Sr4SnN4 (P2_1/c) was studied in r2SCAN, where its total magnetic moment per atom equals 0.00 μB/atom.
In4SbS8 (Cm) was studied in r2SCAN (remark: the magnetic order is undecided), where its total magnetic moment per atom equals 0.00 μB/atom.
Within r2SCAN, Y4Ga3Sn (Imm2) (remark: the magnetic order is undecided) is found to have a total magnetic moment per atom of 0.02 μB/atom.
Within r2SCAN+rVV10, Rb5ErO4 (Pmmn) (remark: 4f moments left out) is found to have a total magnetic moment per atom of 0.00 μB/atom.